Simulation summary

brownmillerite In2Sr2O5 by a fit to the RPA's screening (on r2SCAN's bands) => inverse screening length μ 1.35 Å⁻¹
Fe2Ga (space group Pnma) by r²SCAN => atomic volume 12 A^3/atom
MgCa2BaSi2O8 (space group P-3) by diffusion Monte Carlo on cohesion (with LDA's fixed nodes, against r2SCAN) => DMC correction to E_coh -0.08 eV/atom
barium calcium iron oxide (BaCaFe4O7) (space group Cc), double counting: fixed, bands: pbesol, kelvin: 600 by PBEsol+DMFT at 600 K with a fixed double counting, paramagnetic => gap in the paramagnetic DMFT spectral function 0.0 eV, largest long-lived local moment of the paramagnet along a single axis from dynamical mean-field theory 4.04 Bohr magnetons, largest single-axis instantaneous local moment from dynamical mean-field theory 4.10 Bohr magnetons